Computed values

formula; symmetry; case; method; remark; result
Ta₃MoSi₂; Fmm2, orthorhombic; neutral Ta vacancy (VTa) (next to 3 Mo, 4 Si and 8 Ta), 36-atom host supercell; BEEF-vdW; -; DOS within ~0.4 eV of E_F 0.665 states/eV per atom
Zn₃Ga₂Ge₃N₈; Cmm2, orthorhombic; -; HSE06 hybrid DFT; -; DOS within ~0.4 eV of E_F 0.004 states/eV per atom
MgCuSb; Cmc2₁, orthorhombic; substitutional Bi on the Sb site (BiSb), sublattice concentration 1/8; HSE06 hybrid DFT; -; DOS within ~0.4 eV of E_F 0.093 states/eV per atom
PtAg₇; Fm3̄m, cubic; neutral Ag vacancy (VAg) (next to 10 Ag and 2 Pt), 32-atom host supercell; r2SCAN meta-GGA; -; DOS within ~0.4 eV of E_F 0.240 states/eV per atom
Ti2As; P31m; Hf substituting for Ti (11-fold site), 1 in 18; HSE06 hybrid DFT; -; DOS within ~0.4 eV of E_F 0.677 states/eV per atom
YbAu₂; I4/mmm, tetragonal; substitutional Hf on the Yb site (HfYb), sublattice concentration 1/9; DFT (PBEsol); -; DOS within ~0.4 eV of E_F 4.773 states/eV per atom
Pd₃Te₂Se₂; Cm, monoclinic; -; DFT (PBEsol); -; "DOS within ~0.4 eV of E_F 0.486 states/eV per atom; Voigt–Reuss–Hill shear modulus 24.70 GPa; isotropic Young's modulus in the Voigt–Reuss–Hill (VRH) scheme 68.10 GPa; energy of mixing ΔE_mix (reference states: Pd₃Te₄ and Pd₃Se₄, both in space group C2/m) 7.615 meV/atom; ν_H 0.379; polycrystalline P-wave velocity 3.890 km/s"
Mo4Ru6CoNi; Cm; -; r2SCAN+rVV10; -; DOS within ~0.4 eV of E_F 0.982 states/eV per atom
WFeCo₂; P4/mmm, tetragonal; substitutional Au on the Fe site (AuFe), sublattice concentration 1/8; HSEsol; -; DOS within ~0.4 eV of E_F 0.391 states/eV per atom
Ba₃Au₃Ag₂; P2₁/m, monoclinic; substitutional Pd on the Ag site (PdAg), sublattice concentration 1/8; rev-vdW-DF2; -; DOS within ~0.4 eV of E_F 0.427 states/eV per atom
Ag₆Cu₅Al; Amm2, orthorhombic; neutral Ag vacancy (VAg) (next to 6 Ag and 6 Cu), 36-atom host supercell; DFT (PBEsol); -; DOS within ~0.4 eV of E_F 0.316 states/eV per atom
Rh3Bi2S2; R-3m; -; r2SCAN meta-GGA; -; DOS within ~0.4 eV of E_F 0.513 states/eV per atom
Rh4CuAl5; P4/mmm; -; DFT (PBEsol); -; DOS within ~0.4 eV of E_F 0.264 states/eV per atom
Zr₅Te₄; I4/m, tetragonal; substitutional Mn on the Zr site (MnZr) (12-fold site), sublattice concentration 1/15; r2SCAN meta-GGA; -; "DOS within ~0.4 eV of E_F 0.610 states/eV per atom; degree of spin polarisation around E_F -6.06 %; M_tot per cell 2.893 Bohr magnetons; largest single-site spin moment (m_max) 3.993 Bohr magnetons"
LaPtPdAl2; P4/nmm; -; DFT (PBEsol); -; DOS within ~0.4 eV of E_F 0.712 states/eV per atom
La₂Pd₃AuSb₄; C222, orthorhombic; substitutional As on the Sb site (AsSb) (site 2 of 3), sublattice concentration 1/12; r2SCAN+SOC; -; DOS within ~0.4 eV of E_F 0.359 states/eV per atom
Ti2MoAu; Fm-3m; -; HSE06 hybrid DFT; -; DOS within ~0.4 eV of E_F 0.682 states/eV per atom
CrRh4CuGa2; P4/mmm; Pb substituting for Ga (site 2 of 2), 1 in 8; DFT (PBEsol); -; "DOS within ~0.4 eV of E_F 0.647 states/eV per atom; degree of spin polarisation around E_F -2.65 %; M_tot per cell 0.378 Bohr magnetons; largest single-site spin moment (m_max) 2.578 Bohr magnetons"
Fe₄AlSi₃; P4/mmm, tetragonal; neutral Si vacancy (VSi) (site 2 of 3), 32-atom host supercell; HSEsol; -; DOS within ~0.4 eV of E_F 0.328 states/eV per atom
BaGaGe; P63/mmc; Ca substituting for Ba (site 2 of 2), 1 in 12; HSEsol; -; DOS within ~0.4 eV of E_F 0.363 states/eV per atom
InSnBi; F4̄3m, cubic; -; WC; doubtful; DOS within ~0.4 eV of E_F 0.285 states/eV per atom
BaZn3Al4; P4/mmm; Pb substituting for Al, 1 in 16; r2SCAN+rVV10+SOC; -; DOS within ~0.4 eV of E_F 0.309 states/eV per atom
Mg₃La₂YZn₆In₃; F222, orthorhombic; -; vdW-DF-cx; -; DOS within ~0.4 eV of E_F 0.534 states/eV per atom
FeRh₂Co; I4̄m2, tetragonal; -; HSE06 hybrid DFT; -; "DOS within ~0.4 eV of E_F 0.453 states/eV per atom; degree of spin polarisation around E_F -44.30 %; largest single-site spin moment (m_max) 3.429 Bohr magnetons"
SnGe₇Te₄; Cm, monoclinic; -; r2SCAN+rVV10; -; "DOS within ~0.4 eV of E_F 0.144 states/eV per atom; Voigt–Reuss–Hill shear modulus 20.25 GPa; isotropic Young's modulus in the Voigt–Reuss–Hill (VRH) scheme 51.16 GPa; highest phonon frequency at q = 0 for the cell used in the calculation 270.4 cm^-1; energy of mixing ΔE_mix (reference states: Sn₂Te and Ge₂Te, both in space group Cmcm) 23.34 meV/atom; ν_H 0.263"
Ba2Ag2Al2GaSn3; C2; -; r2SCAN meta-GGA; -; "DOS within ~0.4 eV of E_F 0.343 states/eV per atom; energy of mixing ΔE_mix (reference states: BaAgAlGa₂ and BaAgAlSn₂, both in space group Imm2) -8.517 meV/atom"
RuCo₂Ni₃Al₆; P2/m, monoclinic; -; HSE06 hybrid DFT; -; "DOS within ~0.4 eV of E_F 0.269 states/eV per atom; degree of spin polarisation around E_F 7.22 %; largest single-site spin moment (m_max) 1.211 Bohr magnetons"
Hf₅Zn; P4/mmm, tetragonal; -; DFT (PBEsol); -; DOS within ~0.4 eV of E_F 1.097 states/eV per atom
Y2Pd3RhGe4; C222; In substituting for Pd (4-fold site), 1 in 9; HISS; -; DOS within ~0.4 eV of E_F 0.366 states/eV per atom
Mn₆CN₂; P3̄1m, trigonal; neutral interstitial N (Nᵢ), 27-atom host supercell; WC; -; "DOS within ~0.4 eV of E_F 0.718 states/eV per atom; degree of spin polarisation around E_F 1.85 %; M_tot per cell 36.12 Bohr magnetons; largest single-site spin moment (m_max) 2.202 Bohr magnetons"
ZrNi₂Si₂; I4/mmm, tetragonal; substitutional Cd on the Zr site (CdZr), sublattice concentration 1/5; r2SCAN meta-GGA; -; DOS within ~0.4 eV of E_F 0.520 states/eV per atom
Ag2Zn5Al; I4/mmm; Li substituting for Zn (next to 4 Ag, 2 Al and 6 Zn), 1 in 20; OFR2; -; DOS within ~0.4 eV of E_F 0.281 states/eV per atom